Computed values

Crystal; System; Method; Remark; Result
aqueous, acetic acid-promoted hydrolysis of the Si–N linkage of the silicon nitride cluster Si(OH)3–N(SiH3)2; 1 M etchant, 3 more waters treated explicitly, associative channel; LC-ωPBE-D3(BJ)/SMD//B3LYP-D4; "this method missed its lab check; in ωB97M-V/SMD it lies below a neighboring minimum, so is no barrier from that side"; Gibbs energy of the second transition state relative to the separated reactants (Si-N breaks and H transfer, 25 °C) 45.9 kJ/mol
aqueous oxidation of the Si-Si bond of Si(AsH2)(SiH3)(OH)-SiH3 (a cluster model of silicon with arsenic) by H2O2; microsolvated by 3 additional H2O, c(etchant) = 1 mol/L, oxidation in multiple steps; ωB97M-V/C-PCM//B3LYP-D4; "this method missed its lab check; in ωB97M-V/SMD it lies below a neighboring minimum, so is no barrier from that side"; Gibbs energy of the second transition state relative to the separated reactants (H transfer, 25 °C) 83.4 kJ/mol
the aqueous cleavage of the Y-O bond of YF2(H2O)-OY(OH)2(H2O) (a cluster model of Y2O3) by HF2⁻; 3 further explicit waters, etchant at 1 mol/L, a path on which the metal first binds the new group; ωB97M-V/C-PCM//B3LYP-D4; "this method missed its lab check; includes the metal's uptake of water; the metal may hold too few waters; forms with a further bridge, which can be much lower, were left out"; "Gibbs energy of the second transition state relative to the separated reactants (Y-F forms, 25 °C) -178.0 kJ/mol; Gibbs energy of the third transition state relative to the separated reactants (Y-O breaks, 25 °C) -189.0 kJ/mol"
aqueous cleavage of the Si-Ge bond of Si(OH)-Ge at a corner of a ten-atom cage cut from silicon and capped with H, as on a (111) face, with Si elsewhere (a cluster model of SiGe) by F⁻; 1 M etchant, 3 more waters treated explicitly, associative channel; ωB97M-V/C-PCM//B3LYP-D4; "this method missed its lab check; no saddle was found, so a constrained structure stands in for it"; Gibbs energy of the second transition state relative to the separated reactants (Si-Ge breaks, 25 °C) 24.9 kJ/mol
HF2⁻ attack on a SiH2(GeH3)-GeH3 cluster representing SiGe with Si–Ge bond rupture in aqueous medium; 1 M etchant, 2 more waters treated explicitly, associative channel; LC-ωPBE-D3(BJ)/SMD//B3LYP-D4; "this method missed its lab check; no saddle was found, so a constrained structure stands in for it"; Gibbs energy of the second transition state relative to the separated reactants (Si-Ge breaks, 25 °C) 100.6 kJ/mol
Si–Si bond cleavage in the SiGe cluster model Si(OH)3-Si(SiH3)(GeH3)2 by OH⁻ in aqueous solution; 1 M etchant, 3 more waters treated explicitly, associative channel; LC-ωPBE-D3(BJ)/SMD//B3LYP-D4; "this method missed its lab check; in ωB97M-V/SMD it lies below a neighboring minimum, so is no barrier from that side"; Gibbs energy of the second transition state relative to the separated reactants (Si-Si breaks, 25 °C) 22.0 kJ/mol
neutral Si–O bond hydrolysis in Si(OSiH3)2(OH)–OH (SiO2 cluster model) in water; +3 explicit H2O, pure H2O, associative; ωB97M-V/C-PCM//B3LYP-D4; "this method missed its lab check; in ωB97M-V/SMD it lies below a neighboring minimum, so is no barrier from that side"; "Gibbs energy of the second transition state relative to the separated reactants (2 H transfers, 25 °C) 96.6 kJ/mol; Gibbs energy of the third transition state relative to the separated reactants (H transfer, 25 °C) 85.6 kJ/mol; Gibbs energy of the fourth transition state relative to the separated reactants (Si-O breaks, 25 °C) 51.1 kJ/mol"
Si-H bond scission in SiH3-H by OH⁻ with N(CH3)4⁺ in water; 3 extra explicit H2O, [preassociated etchant] = 1 M, associative mechanism; PBE0-D3(BJ)/SMD//B3LYP-D4; "this method missed its lab check; no saddle was found, so a constrained structure stands in for it"; Gibbs energy of the second transition state relative to the separated reactants (Si-H breaks, 25 °C) 45.5 kJ/mol
aqueous wet-etch step in which water, with help from H3PO4, breaks the Si-O bond of the low-k OSG model Si(CH3)3-OH; 1 M etchant, 3 more waters treated explicitly, associative channel; r2SCAN-D4/SMD//B3LYP-D4; "this method missed its lab check; in ωB97M-V/SMD it lies below a neighboring minimum, so is no barrier from that side"; Gibbs energy of the second transition state relative to the separated reactants (Si-O breaks and H transfer, 25 °C) 76.7 kJ/mol
aqueous-phase attack of the OH⁻ ion that cleaves the Si–N bond of Si(NH2)3-NH2 (a cluster representing silicon nitride); 1 M etchant, 6 more waters treated explicitly, associative channel; ωB97M-V/C-PCM//B3LYP-D4; "this method missed its lab check; in ωB97M-V/SMD it lies below a neighboring minimum, so is no barrier from that side"; "Gibbs energy of the second transition state relative to the separated reactants (H transfer, 25 °C) 43.5 kJ/mol; Gibbs energy of the third transition state relative to the separated reactants (Si-N breaks and H transfer, 25 °C) 24.6 kJ/mol"
wet-etch step in which HF in water breaks the Ti-O bond of the TiO2 cluster model Ti(OH)F2-OTi(OH)3; 3 additional explicit waters, etchant concentration 1 mol/L, via initial coordination of the entering group to the metal; PBE0-D3(BJ)/SMD//B3LYP-D4; "this method missed its lab check; no saddle was found, so a constrained structure stands in for it; includes the metal's uptake of water; the metal may hold too few waters; forms with a further bridge, which can be much lower, were left out"; Gibbs energy of the second transition state relative to the separated reactants (Ti-O breaks, 25 °C) 23.1 kJ/mol
Hf silicate Hf-O scission by H2O2(aq) (cluster model HfF3-OSi(OH)3, no O-O scission); 3 additional explicit waters, etchant concentration 1 mol/L, via initial coordination of the entering group to the metal; LC-ωPBE-D3(BJ)/SMD//B3LYP-D4; "this method missed its lab check; includes the metal's uptake of water; the metal may hold too few waters; forms with a further bridge, which can be much lower, were left out"; "Gibbs energy of the second transition state relative to the separated reactants (2 H transfers, 25 °C) -36.0 kJ/mol; Gibbs energy of the third transition state relative to the separated reactants (Hf-O breaks, 25 °C) -27.5 kJ/mol"
water attack on the SiN_x model cluster Si(OH)3-NHSiH3 in the aqueous phase with rupture of the Si–N bond; 1 additional explicit water molecule(s), neat water, associative pathway; ωB97M-V/SMD//B3LYP-D4; "this method missed its lab check; in ωB97M-V/SMD it lies below a neighboring minimum, so is no barrier from that side"; Gibbs energy of the second transition state relative to the separated reactants (Si-N breaks, 25 °C) 25.1 kJ/mol
W–O bond cleavage in WO2(OH)-OWO2OH (a cluster model of WO3) by F⁻ in aqueous solution; 1 supplementary explicit water, [etchant] 1 mol/L, the new group coordinating to the metal as the first step; ωB97M-V/C-PCM//B3LYP-D4; "this method missed its lab check; in ωB97M-V/SMD it lies below a neighboring minimum, so is no barrier from that side; includes the metal's uptake of water; the metal may hold too few waters; with so few waters the separated reactants lie too high, so the etchant seems too reactive; forms with a further bridge, which can be much lower, were left out"; Gibbs energy of the second transition state relative to the separated reactants (W-O forms, W-O breaks and H transfer, 25 °C) -101.7 kJ/mol
aqueous Ga-N scission with the HF/H3O⁺ pair as the etchant (Ga(OH)2(H2O)-NHGa(OH)2(H2O) cluster for GaN); microsolvated by 3 additional H2O, c(preassociated etchant) = 1 mol/L, entering ligand first adds to the metal center; ωB97M-V/C-PCM//B3LYP-D4; "this method missed its lab check; no saddle was found, so a constrained structure stands in for it; includes the metal's uptake of water; the metal may hold too few waters; forms with a further bridge, which can be much lower, were left out"; Gibbs energy of the second transition state relative to the separated reactants (Ga-N breaks, 25 °C) -21.0 kJ/mol
Si(SiH3)3-Cl + HF2⁻ (Si-Cl cleavage in water, cluster model of halogen-etched Si); 1 M etchant, 2 more waters treated explicitly, associative channel; ωB97M-V/C-PCM//B3LYP-D4; "this method missed its lab check; no saddle was found, so a constrained structure stands in for it"; Gibbs energy of the second transition state relative to the separated reactants (Si-Cl breaks, 25 °C) -18.1 kJ/mol
aqueous cleavage of the Si-O bond of Si(OH)F2-OH by HF2⁻ with NH4⁺; 3 extra explicit H2O, [preassociated etchant] = 1 M, associative mechanism; r2SCAN-D4/SMD//B3LYP-D4; "this method missed its lab check; in ωB97M-V/SMD it lies below a neighboring minimum, so is no barrier from that side"; Gibbs energy of the second transition state relative to the separated reactants (H transfer, 25 °C) -6.5 kJ/mol
wet-etch step in which H3PO4 in water breaks the Sn-O bond of the SnO2 cluster model Sn(OH)3-OSn(OH)3; 2 additional explicit waters, etchant concentration 1 mol/L, via initial coordination of the entering group to the metal; PBE0-D3(BJ)/SMD//B3LYP-D4; "this method missed its lab check; no saddle was found, so a constrained structure stands in for it; includes the metal's uptake of water; the metal may hold too few waters; forms with a further bridge, which can be much lower, were left out"; "Gibbs energy of the second transition state relative to the separated reactants (Sn-O forms, 25 °C) -87.1 kJ/mol; Gibbs energy of the third transition state relative to the separated reactants (Sn-O breaks, 25 °C) -55.8 kJ/mol"
OH⁻ attack on a Si(OH)3-Ge(GeH3)3 cluster representing SiGe with Si–Ge bond rupture in aqueous medium; 1 M etchant, 3 more waters treated explicitly, associative channel; PBE0-D3(BJ)/SMD//B3LYP-D4; "this method missed its lab check; in ωB97M-V/SMD it lies below a neighboring minimum, so is no barrier from that side"; Gibbs energy of the second transition state relative to the separated reactants (Si-Ge breaks, 25 °C) 1.7 kJ/mol
aqueous B(OH)2-OSi(OH)3 + H2O reaction (B-O cleavage, borosilicate glass cluster model); +4 explicit H2O, pure H2O, associative; r2SCAN-D4/SMD//B3LYP-D4; "this method missed its lab check; in ωB97M-V/SMD it lies below a neighboring minimum, so is no barrier from that side"; Gibbs energy of the second transition state relative to the separated reactants (H transfer, 25 °C) 24.9 kJ/mol
aqueous cleavage of the Si-Sb bond of SiH2(OH)-SbH2 (a cluster model of antimony-doped silicon) by acid hydrolysis with H3O⁺; 1 M etchant, 3 more waters treated explicitly, associative channel; ωB97M-V/C-PCM//B3LYP-D4; "this method missed its lab check; no saddle was found, so a constrained structure stands in for it; probably too high, as the hydronium must stay beside the bond"; Gibbs energy of the second transition state relative to the separated reactants (Si-O forms, 25 °C) 125.9 kJ/mol
the aqueous cleavage of the Si-Si bond of Si(OH)-Si at a corner of a ten-atom cage cut from silicon and capped with H, as on a (111) face (a cluster model of silicon) by F⁻ with NH4⁺; 3 further explicit waters, etchant at 1 mol/L, its parts already together, associative path; ωB97M-V/C-PCM//B3LYP-D4; "this method missed its lab check; no saddle was found, so a constrained structure stands in for it"; Gibbs energy of the second transition state relative to the separated reactants (Si-Si breaks, 25 °C) 54.5 kJ/mol
F⁻-assisted Ge–Si bond oxidation by H2O2 in water for the GeH3-SiH3 cluster model of SiGe; multi-step oxidation pathway, 3 extra explicit waters, 1 mol L⁻¹ pre-associated etchant; ωB97M-V/SMD//B3LYP-D4; "this method missed its lab check; no saddle was found, so a constrained structure stands in for it"; Gibbs energy of the second transition state relative to the separated reactants (Ge-Si breaks, 25 °C) 55.8 kJ/mol
aqueous SiH3-Br + HF reaction (Si-Br cleavage); 1 M etchant, 3 more waters treated explicitly, associative channel; LC-ωPBE-D3(BJ)/SMD//B3LYP-D4; "this method missed its lab check; no saddle was found, so a constrained structure stands in for it"; Gibbs energy of the second transition state relative to the separated reactants (Si-Br breaks, 25 °C) -0.6 kJ/mol